According to scalar-relativistic r2SCAN, an isolated neutral Tc–Ag atom pair (putative electronic ground state) has an energy of the highest occupied orbital at an internuclear distance of 0.8 Å of -3.68 eV, an energy of the highest occupied orbital at an internuclear distance of 0.9 Å of -4.30 eV, an energy of the highest occupied orbital at an internuclear distance of 1 Å of -4.25 eV, an energy of the highest occupied orbital at an internuclear distance of 1.1 Å of -4.15 eV, an energy of the highest occupied orbital at an internuclear distance of 1.2 Å of -4.01 eV and an energy of the highest occupied orbital at an internuclear distance of 1.3 Å of -3.85 eV.
According to scalar-relativistic r2SCAN, an isolated neutral Ne–Se atom pair (putative electronic ground state) has an energy of the highest occupied orbital at an internuclear distance of 1.6 Å of -5.60 eV, an energy of the highest occupied orbital at an internuclear distance of 1.8 Å of -5.83 eV, an energy of the highest occupied orbital at an internuclear distance of 2 Å of -5.62 eV, an energy of the highest occupied orbital at an internuclear distance of 2.2 Å of -5.73 eV, an energy of the highest occupied orbital at an internuclear distance of 2.4 Å of -5.82 eV and an energy of the highest occupied orbital at an internuclear distance of 2.6 Å of -5.88 eV.
At the scalar-relativistic r2SCAN level, an isolated neutral Pd–Os atom pair (putative electronic ground state) shows an energy of the highest occupied orbital at an internuclear distance of 0.9 Å of -4.65 eV, an energy of the highest occupied orbital at an internuclear distance of 1 Å of -4.51 eV, an energy of the highest occupied orbital at an internuclear distance of 1.1 Å of -4.48 eV, an energy of the highest occupied orbital at an internuclear distance of 1.2 Å of -4.20 eV, an energy of the highest occupied orbital at an internuclear distance of 1.3 Å of -4.25 eV and an energy of the highest occupied orbital at an internuclear distance of 1.4 Å of -3.78 eV.
At the scalar-relativistic r2SCAN level, an isolated neutral K–Mo atom pair (putative electronic ground state) shows an energy of the highest occupied orbital at an internuclear distance of 0.6 Å of -5.01 eV, an energy of the highest occupied orbital at an internuclear distance of 0.7 Å of -4.85 eV, an energy of the highest occupied orbital at an internuclear distance of 0.8 Å of -5.09 eV, an energy of the highest occupied orbital at an internuclear distance of 0.9 Å of -4.34 eV, an energy of the highest occupied orbital at an internuclear distance of 1 Å of -4.55 eV and an energy of the highest occupied orbital at an internuclear distance of 1.1 Å of -4.53 eV.
According to scalar-relativistic r2SCAN, an isolated neutral Li–Os atom pair (putative electronic ground state) has an energy of the highest occupied orbital at an internuclear distance of 0.125 Å of -6.07 eV, an energy of the highest occupied orbital at an internuclear distance of 0.15 Å of -5.87 eV, an energy of the highest occupied orbital at an internuclear distance of 0.2 Å of -5.58 eV, an energy of the highest occupied orbital at an internuclear distance of 0.25 Å of -5.36 eV, an energy of the highest occupied orbital at an internuclear distance of 0.3 Å of -6.47 eV and an energy of the highest occupied orbital at an internuclear distance of 0.35 Å of -6.59 eV.
According to scalar-relativistic r2SCAN, an isolated pair of neutral Sr atoms (lowest electronic state found) has an energy of the highest occupied orbital at an internuclear distance of 0.7 Å of -3.44 eV, an energy of the highest occupied orbital at an internuclear distance of 0.8 Å of -3.38 eV, an energy of the highest occupied orbital at an internuclear distance of 0.9 Å of -3.17 eV, an energy of the highest occupied orbital at an internuclear distance of 1 Å of -3.34 eV, an energy of the highest occupied orbital at an internuclear distance of 1.1 Å of -3.66 eV and an energy of the highest occupied orbital at an internuclear distance of 1.2 Å of -3.74 eV.
At the scalar-relativistic r2SCAN level, an isolated neutral Cr–Y atom pair (putative electronic ground state) shows an energy of the highest occupied orbital at an internuclear distance of 1.2 Å of -3.45 eV, an energy of the highest occupied orbital at an internuclear distance of 1.3 Å of -2.80 eV, an energy of the highest occupied orbital at an internuclear distance of 1.4 Å of -2.37 eV, an energy of the highest occupied orbital at an internuclear distance of 1.5 Å of -2.11 eV, an energy of the highest occupied orbital at an internuclear distance of 1.6 Å of -3.12 eV and an energy of the highest occupied orbital at an internuclear distance of 1.8 Å of -3.66 eV.
According to scalar-relativistic r2SCAN, an isolated system of two neutral calcium atoms (putative electronic ground state) has an energy of the highest occupied orbital at an internuclear distance of 1.8 Å of -2.22 eV, an energy of the highest occupied orbital at an internuclear distance of 2 Å of -2.69 eV, an energy of the highest occupied orbital at an internuclear distance of 2.2 Å of -2.89 eV, an energy of the highest occupied orbital at an internuclear distance of 2.4 Å of -2.83 eV, an energy of the highest occupied orbital at an internuclear distance of 2.6 Å of -2.69 eV and an energy of the highest occupied orbital at an internuclear distance of 2.8 Å of -3.10 eV.
At the scalar-relativistic r2SCAN level, an isolated neutral H–Ba atom pair (putative electronic ground state) shows an energy of the highest occupied orbital at an internuclear distance of 1.2 Å of -2.76 eV, an energy of the highest occupied orbital at an internuclear distance of 1.3 Å of -2.73 eV, an energy of the highest occupied orbital at an internuclear distance of 1.4 Å of -2.71 eV, an energy of the highest occupied orbital at an internuclear distance of 1.5 Å of -2.71 eV, an energy of the highest occupied orbital at an internuclear distance of 1.6 Å of -2.73 eV and an energy of the highest occupied orbital at an internuclear distance of 1.8 Å of -2.79 eV.
According to scalar-relativistic r2SCAN, an isolated neutral K–I atom pair (putative electronic ground state) has an energy of the highest occupied orbital at an internuclear distance of 0.6 Å of -3.69 eV, an energy of the highest occupied orbital at an internuclear distance of 0.7 Å of -3.36 eV, an energy of the highest occupied orbital at an internuclear distance of 0.8 Å of -3.83 eV, an energy of the highest occupied orbital at an internuclear distance of 0.9 Å of -4.64 eV, an energy of the highest occupied orbital at an internuclear distance of 1 Å of -3.28 eV and an energy of the highest occupied orbital at an internuclear distance of 1.1 Å of -2.33 eV.
At the scalar-relativistic r2SCAN level, an isolated neutral Mg–Cs atom pair (putative electronic ground state) shows an energy of the highest occupied orbital at an internuclear distance of 0.5 Å of -2.89 eV, an energy of the highest occupied orbital at an internuclear distance of 0.6 Å of -3.32 eV, an energy of the highest occupied orbital at an internuclear distance of 0.7 Å of -3.11 eV, an energy of the highest occupied orbital at an internuclear distance of 0.8 Å of -3.12 eV, an energy of the highest occupied orbital at an internuclear distance of 0.9 Å of -2.87 eV and an energy of the highest occupied orbital at an internuclear distance of 1 Å of -2.96 eV.
According to scalar-relativistic r2SCAN, an isolated neutral In–Tl atom pair (putative electronic ground state) has an energy of the highest occupied orbital at an internuclear distance of 0.9 Å of -7.42 eV, an energy of the highest occupied orbital at an internuclear distance of 1 Å of -7.29 eV, an energy of the highest occupied orbital at an internuclear distance of 1.1 Å of -6.20 eV, an energy of the highest occupied orbital at an internuclear distance of 1.2 Å of -5.32 eV, an energy of the highest occupied orbital at an internuclear distance of 1.3 Å of -5.24 eV and an energy of the highest occupied orbital at an internuclear distance of 1.4 Å of -5.60 eV.